DFT results

Crystal & Symmetry & System & Functional & Remark & Result & expt. \\
\hline
NaAlSe$_2$ & I$\bar{4}$2d & - & DFT-HSE06 & - & lattice parameter a 6.572 angstrom; unit cell dimension c 9.797 angstrom & - \\
MnFe$_5$Co$_6$ & C2/m & Ni incorporated on the Co sublattice (Ni$_\text{Co}$) (next to 6 Fe and 2 Mn), 1 of 12 replaced & DFT-PBEsol & - & substitution energy E$_{sub}$ 0.33 eV & - \\
Sc$_3$P & Pnma & - & DFT-PBEsol & - & atomic volume 19.8 Å³ per atom & - \\
Ta$_6$Nb & R$\bar{3}$ & - & SevenNet-0 (machine-learned potential) & - & enthalpy of formation -0.01 eV atom⁻¹ & - \\
CsKSe & P4/nmm & - & evGW0@r2SCAN & - & computed band gap 3.35 eV & - \\
Tl2HgSnTe4 & I-42m, #121 & (100) surface plane, t_film = 8.4 Å & HISS+SOC & - & computed smallest direct gap 1.390 eV & - \\
VAu$_3$ & P4/nmm & (100) surface, 7.8-Å-thick slab & r2SCAN+SOC & - & electronic density of states near the Fermi level (within about 0.2 eV) 0.555 states/eV per atom & - \\
Hf$_2$ZrNi$_2$Si$_3$ & C2/m & Pd incorporated on the Ni sublattice (Pd$_\text{Ni}$) (site 1 of 2), 1 of 12 replaced & DFT-PBEsol & - & substitution energy E$_{sub}$ 0.06 eV & - \\
LuSb5TeO12 & No. 1 & - & r2SCAN+rVV10 & doubtful: it includes the strain energy of another functional's geometry & enthalpy of formation -1.73 eV atom⁻¹ & - \\
CoAg & P3m1 & (11-20) surface, 8.1 Å film & HSE12 & doubtful: it includes the strain energy of another functional's geometry & specific surface energy 1.18 J m-2 & - \\
ordered Ta$_{0.5}$Nb$_{0.5}$SiP & P4mm & - & DFT-HSE06 & - & computed band gap 0.00 eV & - \\
Hf3VC2As2 & P3m1 & neutral H interstitial, 32-atom cell & DFT-HSE06 & - & electronic density of states near the Fermi level (within about 0.4 eV) 0.302 states/eV per atom & - \\
MgBi$_2$Te$_4$ & - & Pb incorporated on the Bi sublattice (Pb$_\text{Bi}$) in a sheet, 1 of 8 replaced & DFT-HSE06 & doubtful & workfunction 5.68 eV & - \\
InGa$_2$AsSb$_2$ & P3m1 & Se incorporated on the Sb sublattice (Se$_\text{Sb}$) (next to 1 Ga and 3 In), 1 of 8 replaced & DFT (LDA) & - & electronic density of states near the Fermi level (within about 0.4 eV) 0.155 states/eV per atom & - \\
NbCo$_4$Al$_5$ & P4/mmm & - & mBEEF & - & electronic density of states near the Fermi level (within about 0.4 eV) 0.480 states/eV per atom & - \\
Sr2Ir4SnSb3 & C222 & Cd substituting for Sb (5-fold site), 1 in 9 & SevenNet-l3i5 (machine-learned potential) & - & substitution energy E$_{sub}$ 1.40 eV & - \\
Ni$_2$AgIn$_2$ & - & (0001) film, thickness t ≈ 10 Å (ordered-cell indices), Al substitution at the outermost In sites & HSEsol+SOC & - & computed band gap 0.00 eV & - \\
GeGaSbSe & P3m1 & - & DFT (LDA) & doubtful: the result may owe much to the strain of another method's geometry & computed smallest direct gap 0.503 eV & - \\
MgCoGa$_2$ & - & (010) film, thickness t ≈ 7 Å (ordered-cell indices), In substitution at the outermost Ga sites & DFT (LDA) & - & workfunction 4.35 eV & - \\
In$_3$Se$_2$S$_2$ & C2/m & (010) surface, 7.7-Å-thick slab & DFT-HSE06 & doubtful: it includes the strain energy of another functional's geometry & specific surface energy 0.09 J m-2 & - \\
Ca3Sn2O7 & Cmc21 & S substituting for O (next to 2 Ca and 2 Sn), 1 in 14 & DFT (LDA) & - & computed largest eigenvalue gap in the neighborhood of the Fermi level 2.044 eV; computed occupied-unoccupied gap 2.044 eV & - \\
Sc$_5$PtNi$_4$ & P4/mmm & (110) surface, 8.9-Å-thick slab & WC & - & workfunction 3.05 eV & - \\
MoAl$_2$ & Cmcm & (001) surface, 11.0-Å-thick slab & SCAN+rVV10 & - & workfunction 4.39 eV & - \\
Y$_3$PdCu$_2$ & P4/mmm & - & SCAN+rVV10 & - & electronic density of states near the Fermi level (within about 0.2 eV) 0.675 states/eV per atom & - \\
MnFe3Co2 & Cmmm & (010) surface, 11.9 Å film & DFT-r2SCAN & - & electronic density of states near the Fermi level (within about 0.2 eV) 0.661 states/eV per atom; DOS spin polarization near E$_F$ -48.94 %; maximum spin magnetic moment on a single atom 3.266 Bohr magnetons & - \\
HgZn4SeTe4 & Cm & (010) surface, 6.4 Å film & DFT-HSE06 & - & ionization potential (IP) 5.78 eV & - \\
TiAu$_2$ & I4/mmm & Mg incorporated on the Ti sublattice (Mg$_\text{Ti}$), 20% Mg-doped & AM05 & - & electronic density of states near the Fermi level (within about 0.4 eV) 0.540 states/eV per atom; net μ$_{spin}$ per cell 0.001 Bohr magnetons; maximum spin magnetic moment on a single atom 0.000 Bohr magnetons & - \\
half-Heusler ZrNiGe & - & (110) surface, 10.3-Å-thick slab & rVV10 & doubtful: it includes the strain energy of another functional's geometry & specific surface energy 2.20 J m-2 & - \\
ordered BaS$_{0.8}$Te$_{0.2}$ & Immm & - & DFT-PBEsol & doubtful & CBM effective mass 0.43 m_0 & - \\
ZnSe (zinc monoselenide) & R3m & (11$\bar{2}$0) surface, 4.0-Å-thick slab & DFT-PBEsol & - & CBM depth below vacuum 3.26 eV & ZnSe (cubic, F-43m): electron affinity = 4.09 eV \\
TiNb2 & Cmcm & (001) surface, 4.7 Å film & DFT-r2SCAN & - & average distance from each atom to its closest neighbor 2.689 angstrom; separation of the film's two opposite outermost atomic planes 2.248 angstrom; shortest interatomic contact 2.672 angstrom & - \\
CsO3Cl & R3m & (11-20) surface, 6.3 Å film & DFT (LDA) & - & CBM depth below vacuum 1.27 eV & - \\